Computed values

* Ti3Se4 in P63/m: BLYP DOS within ~0.4 eV of E_F 0.606 states/eV per atom
* rhombohedral ZrNbC2 in R-3m, Nb-site W, on 1 of 7 sublattice sites: DFT-r2SCAN DOS within ~0.4 eV of E_F 0.293 states/eV per atom
* tetragonal CuSnO2 in P4mm: DFT (LDA) (remark: doubtful: it relaxed to a cell whose proportions differ from the given one's by over 8%) E_f -1.02 eV/atom
* rhombohedral Pb4SnS2Te3 in R-3m: DFT-PBEsol (remark: without LO-TO splitting) maximum zone-center phonon frequency (no LO-TO splitting) 205 cm^-1
* molybdenum disulfide (MoS2), nanosheet: RPBE E_vac − E_VBM 5.83 eV
* tetragonal SrPtGe3 in I4mm: DFT-PBEsol mean atomic volume 20.3 A^3/atom
* cubic YPtSn in F-43m: DFT-PBEsol K_0 104 GPa
* Ba2ZrTiO6 in Fm-3m, neutral Zr vacancy, 40-atom cell: DFT-PBE average outward displacement of the defect's nearest neighbors 0.128 angstrom, largest host-atom relaxation distance 0.136 angstrom
* orthorhombic hafnium silicate (HfSiO4) in Cmmm, (010) facet, 13.0 Å thin film: DFT-PBEsol mean NN distance 1.855 angstrom, slab thickness between the outermost nuclei 12.37 angstrom, separation of the closest pair of atoms 1.747 angstrom
* trigonal ordered GaSe0.5S0.5 in P3m1, nanosheet, 1L: GLLB-SC electron effective mass 0.51 m_e
* monoclinic CoAgAs4 (010) in P2_1/c, 12.0 Å thin film: DFT-PBE mean NN distance 2.353 angstrom, slab thickness between the outermost nuclei 10.45 angstrom, separation of the closest pair of atoms 2.279 angstrom
* trigonal ordered CdS0.5Te0.375Se0.125 in P3m1: PET-OMAD-S (machine-learned potential) K_0 49 GPa
* trigonal ordered GaTe0.5Se0.5 in P3m1, nanosheet, 3-layer slab: HSE06@PBE (remark: doubtful) electron affinity (EA) 3.61 eV
* orthorhombic ordered Sc0.75Al0.25N in Pmmm: DFT-PBEsol mean atomic volume 10.6 A^3/atom
* cubic ordered Hf0.75Zr0.25N in Pm-3m, neutral Hf antisite on the Zr site, 32-site supercell, all Δμ = 0 relative to the elemental phases: DFT-PBEsol (remark: doubtful) formation enthalpy 0.07 eV
* trigonal BaMg2Bi2 in P-3m1, Bi-site As, on 1 of 12 sublattice sites: DFT-r2SCAN length of lattice vector a 4.844 angstrom, unit-cell edge length c 8.253 angstrom, average distance from the dopant site to its 4 nearest neighbors 2.757 angstrom, ΔV/V (per-atom volumes) -1.835 %